First-principles data

According to r²SCAN ΔSCF on r²SCAN+rVV10 geometries, OH/Si(111) (1 ML, atop) (remark: an idealized termination) has a silicon 2p3/2 ionisation energy (interior line, approx. 5 Å below the surface, relative to vacuum, calibrated against a single measured line) of 103.62 eV.
According to HSE06 (partly with r²SCAN force constants) + T-matrix and Boltzmann transport, an antimony-for-indium substitution (SbIn) in In1 P1 (neutral defects at 1e20 cm⁻³) (remark: the same calculation in r2SCAN missed its lab check; from a small supercell, whose images affect the defect strongly; the force constants are rough) has a lattice thermal conductivity κL at 200 K of 24.1 W/mK, a lattice thermal conductivity κL at 400 K of 14.8 W/mK and a lattice thermal conductivity κL at 600 K of 10.6 W/mK.
According to r²SCAN on r²SCAN+rVV10 geometries, intact adsorbed CO on H/Ru(0001) (1 ML, fcc hollow) (adsorbed at an areal density of 0.99/nm²) has a work function after adsorption of 5.15 eV.
According to r2SCAN meta-GGA, an In atom (with a share of the trapped electrons; neighbours O at 2.08, 2.19, 2.27 and 2.47 Å; nearest metal In at 2.82 Å; 1.87 Å from the defect) at an O vacancy (charge 0; the missing O was bonded to 3 In and 1 Ga; nearest metals In at 1.9 Å, In at 2.0 Å, In at 2.5 Å, Ga at 2.5 Å and Ga at 2.9 Å) in InGaZnO4 with an amorphous structure (remark: such values missed their lab check, which had only other elements; a learned potential made the glass) has a ¹¹⁵In NQCC (C_Q) of -310 MHz and an EFG asymmetry parameter η of 0.53.
At the ωB97M-V//r²SCAN+rVV10 level, an inhibitor layer of chlorotrimethylsilane (bound by SiMe3Cl + H* → SiC3H9* + HCl) on methylated a-SiO2 (SiOCH model) with 2.8 Si-CH3 and 1.4 OH per nm² (1.45 nm² supercell) (remark: r2SCAN+rVV10 missed its lab check on layers' densities and losses; another form might fill its gaps; one patch of a glass that a learned potential made; the slab may have a lower form; this layer may not form) shows a saturation uptake per unit area, until sites run out or further molecules gain over 0.5 eV less than the first of 0.7 molecules per nm².
According to r²SCAN+rVV10, the 180-degree domain wall lying in (010) in ferroelectric Pca21 HfO2 (tetragonal pattern retained, half-cell shift of the polar layers, εa = 0% and εb = +3% normal to the polar axis) (remark: not checked against measurements) has a domain wall energy density of 344.3 mJ/m², an Eb for whole-wall migration by one step, oxygen staying within its cation tetrahedron of 49.8 mJ/m², a threshold field Eth for barrierless rigid DW displacement at 0 K, O ions remaining in their cation tetrahedra of 3.5 MV/cm, a polarization step across the wall, oxygen staying in its cation tetrahedron of 99.9 μC/cm2 and a wall-normal expansion of 6 pm.
At the rev-vdW-DF2 level, breakdown of Al(CH3)2Cl already adsorbed on molybdenum (111) into Al(CH3)Cl* and CH3* shows an Al-C separation at the saddle point for the dissociating bond of 2.57 Å, a magnitude of the TS imaginary frequency with the slab atoms held fixed of 48 cm-1, a net adsorbate charge at the transition state from Bader analysis of -0.46 e and a ΔZPE‡ (forward) of -0.03 eV.
According to RPBE//r²SCAN+rVV10, the reaction Cu(Me2amd)2* → Cu(Me2amd)2(g) (Me2amd = N,N'-dimethylacetamidinate) at the added Cu atom (originally bonded to 3 Cu) on Cu(111) with an adatom (1.37 nm² cell) (remark: not checked against measurements) has a desorption energy of the volatile etch product of 0.54 eV.